Calculated properties

Crystal, Case, Functional, Remark, "Energy change from the stoichiometric interface (relative to N2 at 0 K, uncorrected) [eV per N removed]"
"TiN/AlN/TiN stack in short circuit ((0001)-oriented wurtzite film, Ti-terminated (111) electrodes)", "8 cation planes thick, rock-salt TiN strained to fit the film, abrupt single-domain model, with 1/3 N removed for each outermost cation at its top interface, polarized toward the top interface", r2SCAN+rVV10, not checked against measurements; includes any change in the interface's reconstruction, 4.30